Simulation summary

According to PBEsol ΔSCF on r2SCAN+rVV10 geometries, a surface Co atom (bonded to H and 9 Co; 0.1 Å above the adsorbate-free surface's top heavy atom) beside intact adsorbed SiH(NMe2)3 on uncovered (0001) face of cobalt (coverage 1.19 per nm²) (remark: its lab check passed, but had no case like this; at best metastable, as a reacted form is lower; about the mean of a spin-split line) has a core-level Co 2p3/2 binding-energy shift (relative to the substrate's own line) of -0.14 eV.